At the GGA-PBEsol level, AlTlSb₂ (space group I-42d) shows a lowest optical phonon at the zone centre (negative if imaginary) of 29.93 cm⁻¹. According to HSE, AuPbAsO4 (space group P-1) has an electron effective mass of 0.65 m_e. According to r²SCAN, MAX-phase Zr₂GaC has a density of states within about 0.2 eV of the Fermi level of 0.321 states/eV per atom and an energy relative to the R3m structure of -32.17 meV/atom. At the r²SCAN level, V₃NbN₄ (space group I4/mmm) shows a volume of 9.2 Å³/atom. When In2S3 (β, I41/amd) is measured, the smallest direct gap is 2.03 eV (300 K, optical). At the LAK level, In2S3 (space group C2/m) shows a calculated smallest direct gap of 1.775 eV. At the PBEsol+DMFT level, Na₂AuCoO₄ (space group Cm) ((100) in-plane biaxial strain of +1.5%, no out-of-plane cell relaxation) shows a largest lasting moment of a d shell in the paramagnet of 2.009 μB and a largest instantaneous moment of a d shell of 2.180 μB. At the HSE level, Ti₄CuAl₃ (space group P3m1) shows a calculated band gap of 0.00 eV. At the DFT-LDA level, Na₂MgCdAs₂ (space group P-4m2) (remark: doubtful: it includes the strain energy of another functional's geometry) shows a formation energy of -0.51 eV/atom.